DFT (r2SCAN) gives Al2InGaTe4 (I222) a ΔE<sub>f</sub> of -0.26 eV/atom.
Experiment gives GeSe2 (phase not stated) a formation enthalpy of -90 kJ/mol, or -0.311 eV/atom (298 K). DFT (LDA) predicts that orthorhombic GeSe<sub>2</sub> (Ibam, No. 72) (remark: doubtful: it includes the strain energy of another functional's geometry) has a ΔE<sub>f</sub> of -0.14 eV/atom.
optB88-vdW gives CaPd2Ge2 (I4/mmm) (remark: doubtful: it includes the strain energy of another functional's geometry) a ΔE<sub>f</sub> of -0.65 eV/atom.
PBEsol+D3 gives orthorhombic MgCd<sub>3</sub>O<sub>4</sub> (Amm2, No. 38) (remark: doubtful: it includes the strain energy of another functional's geometry) a ΔE<sub>f</sub> of -1.44 eV/atom.